Computed values

HSE06 hybrid DFT run on CaMn4Al8 (I4/mmm) (remark: not the ground state; doubtful) finished: electronic DOS in a window of about ±0.4 eV centered on the Fermi energy = 0.383 states/eV per atom